Simulation summary

- La-Y-Sn compound La4YSn3 (space group I4/mcm, No. 140): MACE-MPA-0 (machine-learned potential) (remark: without LO-TO splitting) highest zone-center phonon frequency 144 cm-1
- YAuBi2 (space group P4/nmm): DFT (PBEsol) (remark: without LO-TO splitting) highest zone-center phonon frequency 136 cm-1
- Ag2InSe2S (space group Cc): DFT (PBEsol) (remark: without LO-TO splitting) highest zone-center phonon frequency 296 cm-1
- BaAu2InSn (space group P4/nmm): DFT (PBEsol) (remark: without LO-TO splitting) highest zone-center phonon frequency 152 cm-1
- Sc4Zn (space group I4/mmm): DFT (PBEsol) (remark: without LO-TO splitting) highest zone-center phonon frequency 208 cm-1
- Fe-Co-Pt-Ni compound Fe3Co3Pt2Ni2 (space group P4mm, No. 99): DFT (PBEsol) (remark: without LO-TO splitting) highest zone-center phonon frequency 290 cm-1
- CdSbI (space group P21/m, No. 11): SevenNet-l3i5+D3(BJ) (machine-learned potential) (remark: doubtful: it relaxed to a cell whose proportions differ from the given one's by over 8%; without LO-TO splitting) highest zone-center phonon frequency 175 cm-1
- Mn-Co-Ni compound Mn2CoNi (space group I-4m2, No. 119): DFT (PBEsol) (remark: doubtful; without LO-TO splitting) highest zone-center phonon frequency 277 cm-1